First-principles data

orthorhombic ZrSnO4 (space group Cmmm) was studied in the RPA on a reaction (on r2SCAN's orbitals, with some energies from r2SCAN) (remark: from its rivals), where its RPA-calculated mean Li half-cell voltage on discharge to 1.5 V equals 1.83 V.
monoclinic BiAl(BO3)2 (space group C2) was studied in the RPA on a reaction (on r2SCAN's orbitals, with some energies from r2SCAN) (remark: from its rivals), where its RPA-calculated mean Li half-cell voltage on discharge to 1.5 V equals 2.67 V.